clean C54 TiSi$_{2}$(001) surface, surface Ti atom (bonded to 8 Si, and to F of the adsorbate; level with the adsorbate-free surface's top heavy atom) beside intact adsorbed CHF3, at a coverage of 0.64/nm² | PBEsol ΔSCF on r²SCAN+rVV10 geometries (remark: its lab check passed, but had no case like this; the thin slab distorts; the surface is metastable, as it has a lower form; its calibration, in a metal, may not carry over) | core-level Ti 2p3/2 binding energy (from the Fermi level, calibrated to one measured line): 453.88 eV
(111)-oriented TiN with O on every N site of the next growth layer and H attached to one of every three such O atoms, surface Ti atom (bonded to 3 O, and to 2 O of the adsorbate; 0.6 Å above the adsorbate-free surface's top heavy atom) beside reacted O2 (turned into HO2 (with H from the slab, on Ti)), at a coverage of 1.08/nm² | PBEsol ΔSCF on r²SCAN+rVV10 geometries (remark: its lab check passed, but had no case like this; an idealized termination; its calibration, in a metal, may not carry over; other products may be lower) | core-level Ti 2p3/2 binding energy (from the Fermi level, calibrated to one measured line): 455.81 eV